Calculated properties

N1 Zr1 [Fm-3m], Hf solute, rich limits set by the pure elements or spontaneous vacancies, ignoring other compounds by r2SCAN (remark: this method missed its lab check) => activation energy for Zr-vacancy-mediated diffusion at equilibrium under Zr-rich conditions, referenced to the most stable site 6.69 eV, N-rich equilibrium activation enthalpy of diffusion via V_Zr, with its most stable site as the zero of energy 4.47 eV